With DFT-PBEsol, we obtain for Ge2SSe [R-3m] a calculated density of 5.258 g cm⁻³, an avg. NN distance r_NN of 2.716 angstrom, a unit cell dimension a of 3.855 angstrom, a c of 37.73 angstrom and an average Ge-site bond length (6 nearest neighbors) of 2.726 angstrom.
Calculations on Ge2NbZrO6 [P4/mmm] with DFT-PBEsol yield a calculated density of 5.381 g cm⁻³, an avg. NN distance r_NN of 2.153 angstrom, a unit cell dimension a of 4.038 angstrom, a c of 8.052 angstrom and an average Ge-site bond length (12 nearest neighbors) of 2.854 angstrom.
Calculations on AlGa2ScN4 [Cmm2] with DFT-PBE yield a calculated density of 5.573 g cm⁻³, an avg. NN distance r_NN of 2.067 angstrom, a unit cell dimension a of 4.373 angstrom, a unit-cell parameter b of 12.87 angstrom and a c of 8.492 angstrom.
With DFT-PBEsol, we obtain for cubic antiperovskite Ba3NAs a calculated density of 5.291 g cm⁻³, an avg. NN distance r_NN of 2.922 angstrom, a unit cell dimension a of 5.397 angstrom and an average As-site bond length (12 nearest neighbors) of 3.816 angstrom.
Calculations on MoCr2O9 [Cmmm] with DFT-PBEsol yield a calculated density of 3.586 g cm⁻³, an avg. NN distance r_NN of 1.802 angstrom, a unit cell dimension a of 6.948 angstrom, a unit-cell parameter b of 12.50 angstrom, a c of 3.669 angstrom and an average Cr-site bond length (6 nearest neighbors) of 1.802 angstrom.
With DFT-PBEsol, we obtain for rock-salt tin monosulfide a calculated density of 5.294 g cm⁻³, an avg. NN distance r_NN of 2.870 angstrom, a unit cell dimension a of 5.740 angstrom and an average S-site bond length (6 nearest neighbors) of 2.870 angstrom. In experiments on SnS (Fm-3m), a = 5.8 Å (NaCl type, 298 K). In experiments on SnS (herzenbergite, GeS type, Pnma), the density is 5.197 g/cm³ (298 K, X-ray diffraction).
Calculations on PbSi5C3Ge3 [P3m1] with DFT-PBE yield a calculated density of 4.819 g cm⁻³, an avg. NN distance r_NN of 2.093 angstrom, a unit cell dimension a of 3.625 angstrom, a c of 18.22 angstrom and an average Pb-site bond length (3 nearest neighbors) of 2.276 angstrom.
Calculations on cubic strontium titanate (Pmmm prior to relaxation) with DFT-PBEsol yield a calculated density of 5.152 g cm⁻³, an avg. NN distance r_NN of 2.109 angstrom, a unit cell dimension a of 3.896 angstrom and a minimum Ti–neighbor distance d_min of 1.948 angstrom. When it is measured, the density is 5.123 g/cm³ (298 K) and a = 3.905 Å (cubic perovskite, bulk).
With DFT-PBEsol, we obtain for NbSiC2 [P3m1] a calculated density of 4.976 g cm⁻³, an avg. NN distance r_NN of 1.956 angstrom, a unit cell dimension a of 3.194 angstrom, a c of 21.90 angstrom and an average Nb-site bond length (4 nearest neighbors) of 2.063 angstrom.
With DFT-PBE, we obtain for K2Ge2CS [P3m1] a calculated density of 3.432 g cm⁻³, an avg. NN distance r_NN of 2.555 angstrom, a unit cell dimension a of 3.488 angstrom, a c of 12.28 angstrom and an average Ge-site bond length (3 nearest neighbors) of 2.297 angstrom.
With DFT (r2SCAN), we obtain for Ag2La [P6/mmm] a calculated density of 7.914 g cm⁻³, an avg. NN distance r_NN of 2.953 angstrom, a unit cell dimension a of 4.779 angstrom, a c of 3.761 angstrom and an average Ag-site bond length (3 nearest neighbors) of 2.759 angstrom.
With DFT-PBE, we obtain for IrNi [Fd-3m] a calculated density of 15.98 g cm⁻³, an avg. NN distance r_NN of 2.642 angstrom and a unit cell dimension a of 7.473 angstrom.
Calculations on In3B3N5As [Cm] with DFT-PBEsol yield a calculated density of 5.598 g cm⁻³, an avg. NN distance r_NN of 1.720 angstrom, a unit cell dimension a of 14.26 angstrom, a unit-cell parameter b of 3.168 angstrom, a c of 7.619 angstrom and a lattice parameter β (conventional cell) of 115.9 degrees.
Calculations on MnNiC2O6 [R-3] with DFT-PBEsol yield a calculated density of 4.151 g cm⁻³, an avg. NN distance r_NN of 1.454 angstrom, a unit cell dimension a of 4.652 angstrom, a c of 14.96 angstrom and an average Ni-site bond length (6 nearest neighbors) of 2.060 angstrom.
With DFT-PBE, we obtain for cadmium manganite (CdMn2O4) [Fddd] a calculated density of 5.499 g cm⁻³, an avg. NN distance r_NN of 1.966 angstrom, a unit cell dimension a of 8.217 angstrom, a unit-cell parameter b of 8.350 angstrom, a c of 10.08 angstrom and an average Cd-site bond length (4 nearest neighbors) of 2.189 angstrom. Measurements on CdMn2O4 (I41/amd) find a density of 5.52 g/cm³.
Calculations on CuNiTi2 [P4/mmm] with DFT-PBEsol yield a calculated density of 6.691 g cm⁻³, an avg. NN distance r_NN of 2.587 angstrom, a unit cell dimension a of 2.984 angstrom, a c of 6.077 angstrom and an average Ni-site bond length (8 nearest neighbors) of 2.574 angstrom.
Calculations on Be3P2 [Ia-3] with DFT (r2SCAN) yield a calculated density of 2.231 g cm⁻³, an avg. NN distance r_NN of 2.176 angstrom, a unit cell dimension a of 10.20 angstrom and an average Be-site bond length (4 nearest neighbors) of 2.200 angstrom. Experiment gives it a density of 2.234 g/cm³ (Mn2O3 type) and a = 10.17 Å (cubic, anti-Mn2O3 type).
With rev-vdW-DF2, we obtain for Cd3Zn5O8 [Cm] (under an applied pressure of 1 GPa) a calculated density of 6.054 g cm⁻³, an avg. NN distance r_NN of 2.010 angstrom and an average Cd-site bond length (4 nearest neighbors) of 2.178 angstrom.
Calculations on GaAl5Y2N8 [P4/mmm] with DFT-PBEsol yield a calculated density of 4.956 g cm⁻³, an avg. NN distance r_NN of 2.029 angstrom, a unit cell dimension a of 4.472 angstrom, a c of 8.284 angstrom and an average Al-site bond length (6 nearest neighbors) of 2.172 angstrom.
With rev-vdW-DF2, we obtain for Ga2InBN4 [P-6m2] a calculated density of 4.303 g cm⁻³, an avg. NN distance r_NN of 1.861 angstrom, a unit cell dimension a of 3.222 angstrom, a c of 13.78 angstrom and an average In-site bond length (3 nearest neighbors) of 1.860 angstrom.
With DFT (r2SCAN), we obtain for SnGe [P63mc] a calculated density of 5.530 g cm⁻³, an avg. NN distance r_NN of 2.649 angstrom, a unit cell dimension a of 4.317 angstrom, a c of 7.119 angstrom and a minimum Sn–neighbor distance d_min of 2.649 angstrom.
With DFT (r2SCAN), we obtain for GaIn3N4 [R3m] a calculated density of 6.687 g cm⁻³, an avg. NN distance r_NN of 2.078 angstrom, a unit cell dimension a of 3.451 angstrom, a c of 33.97 angstrom and an average N-site bond length (4 nearest neighbors) of 2.118 angstrom.
With DFT-PBEsol, we obtain for RuCdP2 [R3m] a calculated density of 5.630 g cm⁻³, an avg. NN distance r_NN of 2.295 angstrom, a unit cell dimension a of 3.808 angstrom, a c of 19.40 angstrom and an average Cd-site bond length (4 nearest neighbors) of 2.542 angstrom.
With DFT-PBE, we obtain for AuSbSn2 [P-3m1] a calculated density of 8.429 g cm⁻³, an avg. NN distance r_NN of 2.962 angstrom, a unit cell dimension a of 4.410 angstrom, a c of 6.505 angstrom and an average Sb-site bond length (8 nearest neighbors) of 3.184 angstrom.
Calculations on Si3Ge [P-4m2] with DFT-PBE yield a calculated density of 3.080 g cm⁻³, an avg. NN distance r_NN of 2.386 angstrom, a unit cell dimension a of 3.913 angstrom, a c of 5.526 angstrom and an average Ge-site bond length (4 nearest neighbors) of 2.414 angstrom.
With DFT-PBE, we obtain for Ba2CaIrO6 [Fm-3m] (+1.6% uniaxial strain along [001]) (remark: not the ground state) a calculated density of 6.580 g cm⁻³, an avg. NN distance r_NN of 2.188 angstrom, a shortest bond length from Ca to its first coordination sphere of 2.266 angstrom, a maximum first-shell bond length around calcium of 2.327 angstrom and an average lateral strain of -0.338 %.
With DFT-PBEsol, we obtain for rock-salt MgS [Fm-3m] (+1% biaxial strain in the (001) plane) a calculated density of 2.655 g cm⁻³, an avg. NN distance r_NN of 2.576 angstrom, a shortest bond length from S to its first coordination sphere of 2.576 angstrom, a maximum first-shell bond length around sulfur of 2.616 angstrom and a strain perpendicular to the (001) plane of -0.530 %. Experiment gives unstrained MgS (cubic, Fm-3m) a density of 2.68 g/cm³ (theoretical density).
With DFT-PBE, we obtain for B3AlP3Sb [Amm2] a calculated density of 3.732 g cm⁻³, an avg. NN distance r_NN of 2.084 angstrom, a unit cell dimension a of 3.277 angstrom, a unit-cell parameter b of 7.415 angstrom, a c of 10.04 angstrom and an average B-site bond length (4 nearest neighbors) of 2.106 angstrom.
Calculations on Pt2SSe3 [C2/m] with PBE+D3(BJ) yield a calculated density of 9.456 g cm⁻³, an avg. NN distance r_NN of 2.468 angstrom, a unit cell dimension a of 9.673 angstrom, a unit-cell parameter b of 7.433 angstrom, a c of 8.038 angstrom and a lattice parameter β (conventional cell) of 126.8 degrees.
Calculations on ZnMnF4 [I41/a] with DFT-PBE (remark: not the ground state) yield a calculated density of 4.452 g cm⁻³, an avg. NN distance r_NN of 1.998 angstrom, a unit cell dimension a of 5.161 angstrom, a c of 10.99 angstrom and an average Mn-site bond length (8 nearest neighbors) of 2.294 angstrom.
With DFT-PBE, we obtain for CuMg2O3 [Immm] a calculated density of 4.579 g cm⁻³, an avg. NN distance r_NN of 2.121 angstrom, a unit cell dimension a of 3.024 angstrom, a unit-cell parameter b of 4.246 angstrom, a c of 9.047 angstrom and an average Cu-site bond length (6 nearest neighbors) of 2.151 angstrom.
With DFT-PBEsol, we obtain for SnTiTe [P3m1] a calculated density of 7.130 g cm⁻³, an avg. NN distance r_NN of 2.754 angstrom, a unit cell dimension a of 3.485 angstrom, a c of 6.514 angstrom and an average Te-site bond length (3 nearest neighbors) of 2.692 angstrom.